DFT results

TASK run on Ga on As's site near the interface of HfO2 on GaAs(110), 3.1 Å into the GaAs from interface 1, the upper (110) face of GaAs against HfO2, at a site bonded to 4 Ga (remark: one site in one model; one charge is only metastable; the same calculation in HSE06 missed its lab check) finished: Fermi level position above the GaAs VBM where the stable charge state changes between +1 and 0 = -0.03 eV